Simulation summary

DFT-PBE run on hexagonal CoAg3 (space group P-6m2) finished: V/N = 16 Å³ per atom
PBE+D3 run on monoclinic In2GaAlSb4 (space group Cm) (remark: doubtful) finished: Debye temperature from elastic wave velocities = 219.4 K
r2SCAN+D3(BJ) run on Sc3B5N8 (space group P3m1) finished: V/N = 10 Å³ per atom
DFT-PBEsol run on rhombohedral InBP2 (space group R3m), -3.6% biaxial strain in the (0001) plane finished: electronic DOS in a window of about ±0.2 eV centered on the Fermi energy = 0.226 states/eV per atom, mean Fermi velocity ⟨vF⟩ = 4.648 10⁵ m/s
DFT-PBEsol run on B1 strontia finished: hole effective mass (harmonic mean over directions) = 0.822 m_0
DFT-PBE run on orthorhombic AuBi4 (space group Ccce), on the lattice of AuSn4 (remark: doubtful) finished: electronic DOS in a window of about ±0.2 eV centered on the Fermi energy = 0.492 states/eV per atom
GFN1-xTB (tight binding) run on monoclinic Pb4SSe2Te (space group C2/m), +2% uniaxial strain along [010], other dimensions held finished: strain energy = 5.170 meV/atom, uniaxial stress (tension positive) = 3.147 GPa
DFT (LDA) run on trigonal Hf3Zr2S5Te5 (space group P3m1), +1.5% biaxial strain in the (0001) plane, other dimensions held finished: calculated VBM–CBM gap = 0.0 eV